Simulation summary

Ni2PdBi4 [C2/m, no. 12] by r²SCAN -> average atomic basin volume of nickel from Bader analysis 14.6 Å^3, average atomic basin volume of palladium from Bader analysis 19.6 Å^3, average atomic basin volume of bismuth from Bader analysis 27.9 Å^3
TlPdCl3 [Pm-3m, no. 221] by r²SCAN -> occupied Cl 3p band centre relative to the VBM -2.88 eV